Crystal & Symmetry & System & Functional & Result \\
\hline
Zr-Ti-Ga compound Zr$_{2}$TiGa$_{2}$ & C2/m & Mo dopant on a Ti site (Mo$_\text{Ti}$), 1 in 7 & r2SCAN meta-GGA & lattice parameter along the a axis 6.978 Å; unit cell dimension b 8.378 Å; c lattice constant 3.881 Å; average of the 4 shortest interatomic distances from the doping site 2.564 Å; ΔV/V (per-atom volumes) -0.580 % \\
Nb-Zn compound Nb$_{6}$Zn$_{7}$ & R-3m & Ga dopant on a Zn site (Ga$_\text{Zn}$) (6-fold site), 1 in 28 & r2SCAN meta-GGA & lattice parameter along the a axis 5.047 Å; c lattice constant 27.31 Å; average of the 6 shortest interatomic distances from the doping site 2.563 Å; ΔV/V (per-atom volumes) 0.064 % \\
CdS & P63mc & - & r2SCAN meta-GGA & lattice parameter along the a axis 4.164 Å; c lattice constant 13.57 Å \\
Mo-Ni-Cu-Al compound Mo$_{4}$NiCuAl$_{10}$ & Pmmm & - & r2SCAN meta-GGA & lattice parameter along the a axis 3.748 Å; unit cell dimension b 7.499 Å; c lattice constant 8.206 Å \\
Hg$_{3}$Cd$_{3}$S$_{5}$Te & Cm & - & GGA-PBEsol & lattice parameter along the a axis 7.289 Å; unit cell dimension b 12.63 Å; c lattice constant 6.879 Å \\
B2 RuV & - & Pd dopant on a vanadium site (Pd$_\text{V}$), 6.25% Pd & r2SCAN meta-GGA & lattice parameter along the a axis 2.993 Å; average of the 8 shortest interatomic distances from the doping site 2.723 Å; ΔV/V (per-atom volumes) 0.733 % \\
HgAsP & P3m1 & Sb dopant on a P site (Sb$_\text{P}$), 1 in 9 & r2SCAN+D3(BJ) & lattice parameter along the a axis 3.454 Å; c lattice constant 7.357 Å; average of the 3 shortest interatomic distances from the doping site 2.672 Å; ΔV/V (per-atom volumes) 1.389 % \\
La$_{5}$As$_{4}$S & Fmmm & - & r2SCAN meta-GGA & lattice parameter along the a axis 6.142 Å; unit cell dimension b 6.144 Å; c lattice constant 30.70 Å \\
As$_{2}$Se$_{3}$ (arsenic selenide) & C2/m & Ru dopant on an As site (Ru$_\text{As}$) (6-fold site), 1 in 12 & r2SCAN+rVV10 & lattice parameter along the a axis 13.54 Å; unit cell dimension b 3.721 Å; average of the 6 shortest interatomic distances from the doping site 2.508 Å \\
TiAl3-type Pd$_{3}$Ta & - & Be dopant on a Pd site (Be$_\text{Pd}$) (site 2 of 2), 1 in 27 & r2SCAN meta-GGA & lattice parameter along the a axis 3.866 Å; c lattice constant 8.069 Å; average of the 12 shortest interatomic distances from the doping site 2.730 Å; ΔV/V (per-atom volumes) -0.673 % \\
Mo$_{2}$O$_{3}$ (molybdenum(III) oxide) & R-3c & - & r2SCAN meta-GGA & lattice parameter along the a axis 4.647 Å; c lattice constant 16.78 Å; density 7.616 g/cm^3; mean nearest-neighbour distance 2.049 Å; minimum distance between any two atoms 2.049 Å \\
Ti-Ta-W compound Ti$_{8}$TaW$_{27}$ & P3m1 & - & r2SCAN meta-GGA & lattice parameter along the a axis 8.975 Å; c lattice constant 8.190 Å \\